[LAK on r²SCAN geometries] amorphous In-Ga oxide (In:Ga = 1:5), O atom (bonded to 1 In and 2 Ga; 3.02 Å from the defect) at interstitial H (charge -1; as H on metal; nearest metals Ga at 1.6 Å, Ga at 2.3 Å, Ga at 2.4 Å, Ga at 2.8 Å and Ga at 3.0 Å) (remark: such values missed their lab check; a learned potential made the glass; usually not the lowest form at this charge): ¹⁷O QCC (C_Q) = 4.25 MHz
[r²SCAN with semicore states] amorphous In-Ga-Zn oxide (In:Ga:Zn = 10:1:1), O atom (bonded to 4 In at 2.09 to 2.25 Å), defect-free, quenched sample 7 (remark: such values missed their lab check; a learned potential made the glass): ¹⁷O QCC (C_Q) = -3.65 MHz